{"formula": "AuInS2", "sg": "P6_3/mmc", "xc": "r2SCAN", "first moment of the normalized gold partial phonon density of states [cm-1]": 72, "first moment of the normalized indium partial phonon density of states [cm-1]": 118, "first moment of the normalized sulfur partial phonon density of states [cm-1]": 276}
{"formula": "BaSr4Au2O8", "sg": "I4/mmm", "xc": "r2SCAN", "first moment of the normalized barium partial phonon density of states [cm-1]": 108, "first moment of the normalized strontium partial phonon density of states [cm-1]": 135, "first moment of the normalized gold partial phonon density of states [cm-1]": 148, "first moment of the normalized oxygen partial phonon density of states [cm-1]": 375}
{"formula": "YMg2Cr3S8", "sg": "R-3m", "xc": "r2SCAN", "first moment of the normalized yttrium partial phonon density of states [cm-1]": 150, "first moment of the normalized magnesium partial phonon density of states [cm-1]": 253, "first moment of the normalized chromium partial phonon density of states [cm-1]": 222, "first moment of the normalized sulfur partial phonon density of states [cm-1]": 256}
{"formula": "Pd9Si2", "sg": "Pnma", "xc": "r2SCAN", "first moment of the normalized palladium partial phonon density of states [cm-1]": 137, "first moment of the normalized silicon partial phonon density of states [cm-1]": 275}
{"formula": "CaTi3O7", "sg": "Pnma", "xc": "r2SCAN", "first moment of the normalized calcium partial phonon density of states [cm-1]": 209, "first moment of the normalized titanium partial phonon density of states [cm-1]": 355, "first moment of the normalized oxygen partial phonon density of states [cm-1]": 437}
{"formula": "γ-Li2BeSiO4", "xc": "r2SCAN", "first moment of the normalized lithium partial phonon density of states [cm-1]": 426, "first moment of the normalized beryllium partial phonon density of states [cm-1]": 661, "first moment of the normalized silicon partial phonon density of states [cm-1]": 599, "first moment of the normalized oxygen partial phonon density of states [cm-1]": 519}
{"formula": "CaCrO3", "sg": "Pnma", "xc": "r2SCAN+U", "first moment of the normalized calcium partial phonon density of states [cm-1]": 212, "first moment of the normalized chromium partial phonon density of states [cm-1]": 315, "first moment of the normalized oxygen partial phonon density of states [cm-1]": 430}
{"formula": "Rb2Ni2TeO6", "sg": "C2/m", "xc": "r2SCAN+U", "first moment of the normalized rubidium partial phonon density of states [cm-1]": 110, "first moment of the normalized nickel partial phonon density of states [cm-1]": 215, "first moment of the normalized tellurium partial phonon density of states [cm-1]": 252, "first moment of the normalized oxygen partial phonon density of states [cm-1]": 438}
{"formula": "Ba(OH)2·H2O", "sg": "Pmc2_1", "xc": "r2SCAN+rVV10", "first moment of the normalized barium partial phonon density of states [cm-1]": 101, "first moment of the normalized oxygen partial phonon density of states [cm-1]": 331, "first moment of the normalized hydrogen partial phonon density of states [cm-1]": 1626}
{"formula": "cubic Dy2O3", "xc": "r2SCAN", "first moment of the normalized dysprosium partial phonon density of states [cm-1]": 147, "first moment of the normalized oxygen partial phonon density of states [cm-1]": 411}
{"formula": "SnB5O7F3", "sg": "Cmc2_1", "xc": "r2SCAN", "first moment of the normalized tin partial phonon density of states [cm-1]": 88, "first moment of the normalized boron partial phonon density of states [cm-1]": 889, "first moment of the normalized oxygen partial phonon density of states [cm-1]": 591, "first moment of the normalized fluorine partial phonon density of states [cm-1]": 339}
{"formula": "NaMnP", "sg": "P4/nmm", "xc": "r2SCAN", "first moment of the normalized sodium partial phonon density of states [cm-1]": 156, "first moment of the normalized manganese partial phonon density of states [cm-1]": 183, "first moment of the normalized phosphorus partial phonon density of states [cm-1]": 245}
{"formula": "α-PbO2-type SnO2", "sg": "Pbcn", "xc": "r2SCAN", "first moment of the normalized tin partial phonon density of states [cm-1]": 213, "first moment of the normalized oxygen partial phonon density of states [cm-1]": 474}
{"formula": "CsCl-type CsI", "xc": "r2SCAN+rVV10", "first moment of the normalized cesium partial phonon density of states [cm-1]": 51, "first moment of the normalized iodine partial phonon density of states [cm-1]": 57}
{"formula": "Ba2AuTe2F2", "sg": "P-4m2", "xc": "r2SCAN+rVV10", "first moment of the normalized barium partial phonon density of states [cm-1]": 91, "first moment of the normalized gold partial phonon density of states [cm-1]": 72, "first moment of the normalized tellurium partial phonon density of states [cm-1]": 98, "first moment of the normalized fluorine partial phonon density of states [cm-1]": 208}
{"formula": "gamma-Fe2WO6", "xc": "r2SCAN+U", "first moment of the normalized iron partial phonon density of states [cm-1]": 240, "first moment of the normalized tungsten partial phonon density of states [cm-1]": 181, "first moment of the normalized oxygen partial phonon density of states [cm-1]": 456}
{"formula": "Li4TaNb3O12", "sg": "R3", "xc": "r2SCAN", "first moment of the normalized lithium partial phonon density of states [cm-1]": 332, "first moment of the normalized tantalum partial phonon density of states [cm-1]": 175, "first moment of the normalized niobium partial phonon density of states [cm-1]": 250, "first moment of the normalized oxygen partial phonon density of states [cm-1]": 436}
{"formula": "CaGa2Al2", "sg": "I4/mmm", "xc": "r2SCAN", "first moment of the normalized calcium partial phonon density of states [cm-1]": 143, "first moment of the normalized gallium partial phonon density of states [cm-1]": 151, "first moment of the normalized aluminum partial phonon density of states [cm-1]": 236}
{"formula": "AuCd-type MoIr", "xc": "r2SCAN", "first moment of the normalized molybdenum partial phonon density of states [cm-1]": 189, "first moment of the normalized iridium partial phonon density of states [cm-1]": 145}
{"formula": "NaBaPdH3", "sg": "P63/mmc", "xc": "r2SCAN", "first moment of the normalized sodium partial phonon density of states [cm-1]": 156, "first moment of the normalized barium partial phonon density of states [cm-1]": 81, "first moment of the normalized palladium partial phonon density of states [cm-1]": 81, "first moment of the normalized hydrogen partial phonon density of states [cm-1]": 773}
{"formula": "Cs2Mo3O10", "sg": "C2/c", "xc": "r2SCAN", "first moment of the normalized cesium partial phonon density of states [cm-1]": 56, "first moment of the normalized molybdenum partial phonon density of states [cm-1]": 277, "first moment of the normalized oxygen partial phonon density of states [cm-1]": 434}
{"formula": "bixbyite-type Pr2O3", "xc": "r2SCAN", "first moment of the normalized praseodymium partial phonon density of states [cm-1]": 146, "first moment of the normalized oxygen partial phonon density of states [cm-1]": 365}
{"formula": "1T'-MoTe2", "xc": "r2SCAN+rVV10", "mean phonon frequency [cm-1]": 149, "ΘD from the first moment of the phonon DOS [K]": 287, "largest phonon band gap [cm-1]": 10, "zero-point energy correction [meV per atom]": 27.8, "mass-specific isochoric heat capacity at 298 K [J/g·K]": 0.203}
{"formula": "CaCO3-IIIb", "sg": "P-1", "xc": "r2SCAN", "first moment of the normalized calcium partial phonon density of states [cm-1]": 212, "first moment of the normalized carbon partial phonon density of states [cm-1]": 1015, "first moment of the normalized oxygen partial phonon density of states [cm-1]": 498}